| Crystal | Space group | Functional | Result |
|---|---|---|---|
| SrRh2SnBi | P4/nmm | r²SCAN | main component V_zz of the EFG tensor at Bi -10.7 ×10²¹ V/m²; bismuth electric field gradient (EFG) asymmetry parameter 0.00; Bi quadrupolar coupling constant C_Q (absolute value) 109 MHz; maximum bismuth nuclear quadrupole resonance (NQR) frequency 18.1 MHz |
| Ni10Si2Tm | P4/nmm, No. 129 | r²SCAN | mean net atomic charge of Tm from Bader analysis 1.69 e; mean net atomic charge of Ni from Bader analysis -0.25 e; mean net atomic charge of Si from Bader analysis 0.39 e |
| Zr3Ag2 | I4/mmm | r²SCAN | bare plasma frequency ω_pl 4.11 eV; √⟨v_F²⟩ 3.91 ×10⁵ m/s; product of electrical resistivity ρ and carrier mean free path λ 11.9 ×10⁻¹⁶ Ω m²; smallest intraband plasma frequency 2.70 eV; maximum plasma frequency 4.66 eV; best-axis ρλ 9.17 ×10⁻¹⁶ Ω m² |
| AgAl2CrIr2Ti2 | P-4m2, No. 115 | r²SCAN | density of states at the Fermi energy 0.43 per eV per atom |
| AgTe2O6 | P-31m | r²SCAN | interband contribution to ε_2 at 3 eV 2.3; interband contribution to ε_2 at 5 eV 1.4 |
| Cs2Pb3 | C2/c | r²SCAN shifted to the HSE06 gap + spin-orbit coupling | refractive index at 589 nm nearly normal to the ab plane 2.79; refractive index for 589 nm light polarised at an angle of 8° to the a-axis 3.19; index of refraction along b at a wavelength of 589 nm 3.63 |
| Cl6Fr2LaTl | Fm-3m, No. 225 | r²SCAN+rVV10 | V/N 38.5 Å³ per atom |
| C2GaInMo4 | P-6m2, No. 187 | r²SCAN | ε_1 at 633 nm 1.9; imaginary relative permittivity (2nk) at 633 nm 13 |
| AgGeLa4N | Cmcm, No. 63 | r²SCAN | density of states at the Fermi energy 0.13 per eV per atom |
| KCaCl3 | Cmcm | r²SCAN+rVV10 | Ca quadrupolar coupling constant C_Q (absolute value) 0.896 MHz; maximum calcium nuclear quadrupole resonance (NQR) frequency 0.187 MHz |
| InSc8Zr2 | C2/m, No. 12 | r²SCAN | number of interstitial electrons per formula unit 0.17 |
| Ca2ORa2Sb2 | I4/mmm, No. 139 | r²SCAN+rVV10 | average Bader volume of Ra 34.4 Å³; average Bader volume of Ca 14.2 Å³; average Bader volume of Sb 52.6 Å³; average Bader volume of O 18.0 Å³ |